DFT results

rev-vdW-DF2 predicts that Zn(acac) adsorbed on Ir(111) (acac: acetylacetonate) has a nearest surface Ir distance from adsorbate Zn of 2.55 Å, a nearest surface Ir distance from adsorbate C of 2.19 Å, a nearest surface Ir distance from adsorbate O of 2.09 Å, a longest carbon-carbon bond length in the adsorbate of 1.52 Å, a longest Zn-O bond length in the adsorbate of 2.21 Å and a longest C-O bond length in the adsorbate of 1.40 Å.